First-principles data

Calculations on trigonal Hf₂ZrS₂Se₄ (space group No. 156) with rVV10 yield a formation energy per atom of -1.42 eV per atom. When Ga0.2In0.8P (alloy, F-43m) is measured, the band gap is 1.54 eV (single crystal, 300 K, direct, absorption). With HSE06 hybrid DFT, we obtain for In4GaP5 (space group R3m) a calculated direct gap E_g,dir of 1.260 eV and a directional harmonic mean hole mass ⟨1/m_h*⟩⁻¹ of 0.195 m_0.